Computed values

formula  system  functional  remark  gas-phase electronic contribution to ΔG‡ at 25 °C [kJ mol⁻¹]  continuum solvation term of the activation Gibbs energy ΔG‡ at 25 °C [kJ mol⁻¹]  contribution of the zero-point energy change to the free energy of activation at 25 °C [kJ mol⁻¹]  thermal enthalpy component of the free energy barrier at 25 °C [kJ mol⁻¹]  entropic contribution (−TΔS‡) to the Gibbs free energy of activation at 25 °C [kJ mol⁻¹]
Si–N bond-breaking reaction between H₂F₃⁻ and a cluster mimicking silicon nitride (Si(NH₂)F₂-NHSiH₃) under aqueous conditions  3 further explicit waters, etchant at 1 mol/L, associative path  ωB97M-V/SMD//B3LYP-D4  this method missed its lab check; another path, with a much lower barrier, may be taken instead; ωB97M-V's Si-N barriers are far below those from measured etch rates  -80.2  48.0  7.5  -2.7  61.5